First-principles data

Within PBE, a neutral Au-on-Na antisite in NaAu2 (I41/amd) (under -0.5% of biaxial strain in the (001) plane, 24-atom cell) is found to have an average DOS within approximately ±0.4 eV of the Fermi level of 0.264 states/eV per atom.
Within PBE, ScIn2SbSe3Te3 (Imm2) is found to have an average DOS within approximately ±0.4 eV of the Fermi level of 0.426 states/eV per atom.
Within r2SCAN+rVV10, a neutral B-on-Zn antisite in Mg6Zn2BN (P4/mmm) (40-atom cell) is found to have an average DOS within approximately ±0.4 eV of the Fermi level of 0.294 states/eV per atom.
Within PBEsol, a neutral P vacancy (V_P) in CuSnPF (P4/mmm) (supercell size: 32 atoms) is found to have an average DOS within approximately ±0.4 eV of the Fermi level of 0.173 states/eV per atom.
Within PBE, titanium monosilicide (TiSi) (Cmmm) (with +0.8% equibiaxial strain applied parallel to (010)) is found to have an average DOS within approximately ±0.4 eV of the Fermi level of 0.589 states/eV per atom.
Within r2SCAN, a H substitutional on N (H_N) (site 4 of 4) in Mo5Ti3N8 (Pmm2) (x_H = 12.5%) is found to have an average DOS within approximately ±0.4 eV of the Fermi level of 0.374 states/eV per atom.
Within PBEsol+SOC, a 2D sheet of MoTaTeSe3 (remark: doubtful) is found to have an average DOS within approximately ±0.4 eV of the Fermi level of 0.526 states/eV per atom.
Within WC, Ta2NbN3 (Pmc21) is found to have an average DOS within approximately ±0.4 eV of the Fermi level of 0.125 states/eV per atom.
TaRuO4 (Cmmm) was studied in r2SCAN, where its average DOS within approximately ±0.4 eV of the Fermi level equals 0.540 states/eV per atom.
Hg2CoHf3Y3 (Amm2) was studied in r2SCAN, where its average DOS within approximately ±0.4 eV of the Fermi level equals 1.051 states/eV per atom.
Hg7Rb2 (P-3m1) was studied in optB86b-vdW, where its average DOS within approximately ±0.4 eV of the Fermi level equals 0.353 states/eV per atom.
Within PBE+D3(BJ), a Ga substitutional on Si (Ga_Si) (site 4 of 4) in SnSi4C3Ge2 (P3m1) (x_Ga = 25%) is found to have an average DOS within approximately ±0.4 eV of the Fermi level of 0.141 states/eV per atom.
Se substituting for P in In3P2As (P-3m1) (1 in 8) was studied in PBEsol, where its average DOS within approximately ±0.4 eV of the Fermi level equals 0.405 states/eV per atom.
Within r2SCAN+rVV10, VTiHf2N4 (Cmmm) (remark: doubtful) is found to have an average DOS within approximately ±0.4 eV of the Fermi level of 0.310 states/eV per atom, a spin polarisation of the electronic states near the Fermi level of -25.98 % and a max. atomic spin moment ms of 2.063 μB.
Within revPBE, a Bi substitutional on Os (Bi_Os) in rutile-type osmium dioxide (1-in-8 replacement) is found to have an average DOS within approximately ±0.4 eV of the Fermi level of 0.552 states/eV per atom.
Within WC, a Hf substitutional on Mo (Hf_Mo) (site 4 of 4) in Mo4Ta3Ti (Cmm2) (x_Hf = 6.25%) is found to have an average DOS within approximately ±0.4 eV of the Fermi level of 0.913 states/eV per atom.
The (0001) face of iron(III) sulfide (Fe2S3) (R-3c) (7.0 Å thick layer) was studied in PBE (remark: doubtful), where its average DOS within approximately ±0.4 eV of the Fermi level equals 1.226 states/eV per atom.
Within r2SCAN, nickeline (NiAs) (P63/mmc) is found to have an average DOS within approximately ±0.4 eV of the Fermi level of 0.511 states/eV per atom.
An Ag substitutional on Pb (Ag_Pb) in Pb3La4 (I-43d) (1-in-12 replacement) was studied in PBEsol, where its average DOS within approximately ±0.4 eV of the Fermi level equals 0.813 states/eV per atom.
A neutral H interstitial (H_i) in Sn2Cu3Au3 (Amm2) (supercell size: 32 atoms) was studied in r2SCAN, where its average DOS within approximately ±0.4 eV of the Fermi level equals 0.256 states/eV per atom.
orthorhombic nickel monosilicide (Pnma) was studied in PBE, where its average DOS within approximately ±0.4 eV of the Fermi level equals 0.286 states/eV per atom.
GaAl3N2As2 (Cmm2) was studied in PBE+D3(BJ), where its average DOS within approximately ±0.4 eV of the Fermi level equals 0.157 states/eV per atom.
TaHfO4 (P4/mmm) was studied in LDA (remark: doubtful), where its average DOS within approximately ±0.4 eV of the Fermi level equals 0.551 states/eV per atom.
Within PBEsol, ZrHg3 (Pm-3m) (remark: doubtful) is found to have an average DOS within approximately ±0.4 eV of the Fermi level of 0.729 states/eV per atom.